Calculated properties

CsHgAs3O6 (space group R3), +1% biaxial strain in the (0001) plane by PBEsol -> cell volume per atom 20.3 Å³ per atom
ordered Hg$_{0.5}$Zn$_{0.5}$Se (space group P3m1, No. 156) by PBEsol -> cell volume per atom 25.5 Å³ per atom